First-principles data

Within r²SCAN, Cs4Au7Sn2 (R-3m) is found to have a bulk modulus K of 39 GPa.
Sc3TeS (P21/m) was studied in r²SCAN, where its plasma energy ħω_p equals 2.23 eV, its root mean square (RMS) electron velocity on the Fermi surface equals 2.50 ×10⁵ m/s, its ρ0λ product equals 25.8 ×10⁻¹⁶ Ω m², its lowest plasma frequency ωp equals 1.72 eV, its maximum plasma frequency equals 2.70 eV and its ρ × λ (best axis) equals 18.8 ×10⁻¹⁶ Ω m².
Within r2SCAN+U, FeTaO4 (Pnc2) is found to have an energy above the convex hull of 13 meV per atom, a D_calc of 7.61 g/cm3 and a formation energy per atom including spin-orbit coupling of -2.576 eV/atom.
Within r2SCAN+U, Dy5V2O12 (P-1) is found to have a volume of 12.7 Å3/atom.
Ba8Pt4Ag (Cm) was studied in r²SCAN, where its density of states at the Fermi level equals 0.42 per eV per atom.
Within r²SCAN, Y9Mg4Co (P63/mmc) is found to have a magnetization M of 0.10 Bohr magnetons per atom.
TlMoHCl6 (P1) was studied in HSE, where its largest absolute integrated magnetization in any Mo atomic sphere equals 1.35 μ_B.
ZrIr2 (I41/amd) was studied in r²SCAN, where its R(450 nm) equals 56 %, its R(550 nm) equals 54 %, its R(633 nm) equals 56 % and its R(650 nm) equals 55 %.
Within r²SCAN, Y3Pd2Sn3 (P-62m) is found to have a volume of 23.5 Å3/atom.
Ba2Ca3Ga2 (C2/m) was studied in r²SCAN, where its plasma energy ħω_p equals 0.83 eV, its root mean square (RMS) electron velocity on the Fermi surface equals 2.14 ×10⁵ m/s, its ρ0λ product equals 172 ×10⁻¹⁶ Ω m², its lowest plasma frequency ωp equals 0.65 eV, its maximum plasma frequency equals 1.01 eV and its ρ × λ (best axis) equals 136 ×10⁻¹⁶ Ω m².
Pt4B3 (C2/c) was studied in r²SCAN, where its volume-specific absorption cross-section σ_abs/V of a small sphere in H₂O (400–700 nm) equals 15 μm²/μm³ and its volume-specific absorption cross-section σ_abs/V of a small sphere in H₂O (700–1350 nm) equals 4.5 μm²/μm³.
Within r²SCAN, Hf3IrAl3Ge2 (P-62m) is found to have a volume of 17.0 Å3/atom.
CsCuBeS2 (Cmme) was studied in r²SCAN, where its n(Cs 5p) per atom summed over filled states equals 6.0, its band center ε_5p − E_VBM of occupied Cs states equals -9.12 eV, its n(Cu 3d) per atom summed over filled states equals 9.7, its band center ε_3d − E_VBM of occupied Cu states equals -1.89 eV, its n(S 3p) per atom summed over filled states equals 4.9 and its band center ε_3p − E_VBM of occupied S states equals -3.27 eV.
Within r²SCAN, Zr4C2AsS (P-6m2) is found to have an ε2 at 3 eV excluding the intraband (Drude) term of 13 and an ε2 at 5 eV excluding the intraband (Drude) term of 9.5.
Sr6Ag3Ge5 (Cm) was studied in r²SCAN, where its density of states at the Fermi level equals 0.42 per eV per atom.
CoNi2Al3 (P4/mmm) was studied in r²SCAN, where its free-carrier plasma energy without interband screening equals 6.18 eV, its lowest bare plasma energy over all polarisations equals 5.26 eV, its energy of the lowest plasmon mode equals 18.35 eV, its solar absorptance αs (opaque) equals 42 %, its luminous transmittance of a 10 nm thick film equals 42 % and its hyperbolic window width equals 0.00 eV.